Computed values

tetragonal gold indium sulfide (AuInS₂) (P4₂/m, tetragonal) was studied in PET-OMat-S (machine-learned potential), where its G_H equals 3.82 GPa, its Young's modulus E in the Hill approximation equals 9.32 GPa, its C11 equals 8.33 GPa, its C12 equals -1.89 GPa, its C13 equals 3.00 GPa and its C33 equals 45.79 GPa.
Within PBEsol+D3, CsPbInBr5Cl (P1) (at 3 GPa) is found to have a hole conductivity effective mass (directional harmonic mean) of 1.265 m_e.
Within PET-OMat-S (machine-learned potential), Au2GeSe3 (Imm2) is found to have a bulk modulus B of 54 GPa.
monoclinic C₇H₄Br₂S (P2₁/m, monoclinic) was studied in rVV10, where its G_H equals 5.29 GPa, its Young's modulus E in the Hill approximation equals 14.22 GPa and its polycrystalline Poisson's ratio ν (Hill average) equals 0.343.
Within DSH, rhombohedral carbon dioxide (R3̄c, rhombohedral) (at 3 GPa) is found to have a calculated lowest direct bandgap of 12.06 eV.
Ba2HfBiO6 (P-1) (-0.8% biaxial strain in the (010) plane) was studied in r2SCAN, where its length of lattice vector a equals 5.970 angstrom, its b-axis length equals 6.054 angstrom, its cell parameter along the c axis equals 5.992 angstrom, its calculated density equals 8.159 g/cc, its mean distance to the closest neighbouring atom equals 2.215 angstrom and its d_min(O–first shell) equals 2.063 angstrom.
rhombohedral Al4 As4 Ga3 Sb3 (R3m, rhombohedral) was studied in HSE06, where its calculated lowest direct bandgap equals 1.160 eV.
Within LDA, hexagonal C1 In2 N2 O2 (P6₃/mmc, hexagonal) is found to have an atomic volume of 12.3 Å³/atom.
monoclinic ordered In₀.₄Ga₀.₆P₀.₈As₀.₂ (Cm, monoclinic) (+1% uniaxial strain along [100]) was studied in r2SCAN, where its ΔE vs. the undeformed cell equals 0.908 meV/atom and its tension-positive uniaxial stress equals 1.329 GPa.
tetragonal Ni₁₂AlBi₃ intermetallic (P4/mmm, tetragonal) was studied in r2SCAN, where its average DOS within approximately ±0.4 eV of the Fermi level equals 0.732 states/eV per atom, its G_H equals 63.47 GPa, its Young's modulus E in the Hill approximation equals 169.0 GPa, its C11 equals 246.6 GPa, its C12 equals 120.9 GPa and its C13 equals 136.6 GPa.
Within r2SCAN, alpha-cristobalite SiO2 (P41212) is found to have an electron effective mass m* of 0.53 m_e. When SiO2 (amorphous) is measured, the electron mass is 0.5 m_e (film, tunnelling effective mass, thermally grown thin oxide, Fowler-Nordheim tunnelling).
trigonal calcium nickel platinum oxide (Ca₂NiPtO₆) (P3̄m1, trigonal) was studied in r2SCAN, where its hole conductivity effective mass (directional harmonic mean) equals 2.446 m_e.